anatase TiO2 with 1 Bi for Ti and 1 Ta for Ti in 16 formula units, lowest arrangement found, stress-free, space group P1, the ideal anatase cell's axes a ≤ b, single domain at 0 K and fixed strain / r2SCAN+rVV10 with PBEsol's Born charges and ε∞ (remark: this method missed its lab check; seems to include a switch that may be irreversible; the cell is polar, so this may be a frozen ferroelectric's response) / effective k value along b over ±1 MV/cm 82.1 / polarisation response to a 1 MV/cm field along b, in the less polarisable sense 4.85 μC/cm² / stored energy density ∫E dP from 0 to 1 MV/cm along b, on the stiffer side of the P–E curve 2.40 J/cm³ / induced polarization ΔP at E = 1 MV/cm in the more polarizable sense of b 9.51 μC/cm² / energy stored per unit volume in a 1 MV/cm field along the softer of the ±b directions 3.04 J/cm³
perovskite-type BaTiO3/BaSnO3 superlattice with (110) interfaces, 2 and 2 cation planes in turn, stress-free, space group Pma2, pseudocubic axes a ≤ b, single domain at 0 K and fixed strain / r2SCAN+rVV10 with PBEsol's Born charges and ε∞ (remark: this method missed its lab check; the cell is polar, so this may be a frozen ferroelectric's response) / relative permittivity perpendicular to the layers, evaluated between ±1 MV/cm 31.9 / dielectric polarisation induced along the layer normal by a 1 MV cm⁻¹ field 2.73 μC/cm² / stored energy density U at 1 MV/cm along the stacking direction 1.37 J/cm³
perovskite SrZrO3:Zn,La (1 Zn_Zr + 2 La_Sr per 8 f.u.), lowest arrangement found, stress-free, space group P1, pseudocubic axes a ≤ b ≤ c, single domain at 0 K and fixed strain / PBEsol (remark: not checked against measurements; the cell is polar, so this may be a frozen ferroelectric's response) / a-axis large-signal dielectric constant κ for a ±1 MV/cm field swing 35.7 / field-induced polarization along a at 1 MV/cm 3.07 μC/cm² / a-axis stored energy density U at 1 MV/cm 1.53 J/cm³
perovskite BaTiO3:Sr,Zr (1 Sr_Ba + 1 Zr_Ti per 8 f.u.), one quasi-random cell, stress-free, space group R3m, pseudocubic axes a ≤ b ≤ c, single domain at 0 K and fixed strain / LDA (remark: the same calculation in r2SCAN+rVV10 missed its lab check; the field probably drives it into or near another form; the cell is polar, so this may be a frozen ferroelectric's response) / secant permittivity along c between ±1 MV/cm 118 / dielectric polarization induced by a c-axis bias of 1 MV/cm of the stiffer polarity 4.42 μC/cm² / energy storage density at 1 MV/cm in the stiffer direction along the c axis 2.09 J/cm³ / electric polarisation induced by a 1 MV/cm field in the more polarisable sense of the c axis 16.25 μC/cm² / c-axis energy storage density (ESD) at 1 MV/cm for the softer polarity 9.92 J/cm³
MgO (rock salt) with 2 of Mg substituted by Hf plus 2 Mg-site vacancies in 16 formula units, lowest arrangement found, stress-free, space group C2/m, pseudocubic axes a ≤ b ≤ c, single domain at 0 K and fixed strain / LDA (remark: not checked against measurements; r2SCAN+rVV10 misses the rise in permittivity seen in real (Be,Mg)O films) / secant permittivity along c between ±1 MV/cm 13.2 / c-axis induced polarization at E = 1 MV/cm 1.08 μC/cm² / charged energy density for a c-axis field of 1 MV/cm 0.54 J/cm³
perovskite GdScO3, (110) film at -2% biaxial strain, space group Pnma, pseudocubic axes a ≤ b, single domain at 0 K and fixed strain / PBEsol (remark: not checked against measurements) / secant permittivity along the film normal between ±1 MV/cm 22.9 / induced polarization along the film normal at E = 1 MV/cm 1.94 μC/cm² / out-of-plane energy storage density at 1 MV/cm 0.98 J/cm³
perovskite SrHfO3 with 2 Bi for Sr and 1 Sr vacancy in 8 formula units, lowest arrangement found, stress-free, space group Pm, pseudocubic axes a ≤ b ≤ c, single domain at 0 K and fixed strain / PBEsol (remark: not checked against measurements; the cell is polar, so this may be a frozen ferroelectric's response) / a-axis large-signal dielectric constant κ for a ±1 MV/cm field swing 43.9 / field-induced polarization along a at 1 MV/cm 3.80 μC/cm² / a-axis stored energy density U at 1 MV/cm 1.91 J/cm³
perovskite SrZrO3 with 4 Sn for Zr in 8 formula units, one quasi-random cell, stress-free, space group P-1, pseudocubic axes a ≤ b ≤ c, single domain at 0 K and fixed strain / r2SCAN+rVV10 with PBEsol's Born charges and ε∞ (remark: not checked against measurements) / a-axis large-signal dielectric constant κ for a ±1 MV/cm field swing 23.0 / field-induced polarization along a at 1 MV/cm 1.94 μC/cm² / a-axis stored energy density U at 1 MV/cm 0.96 J/cm³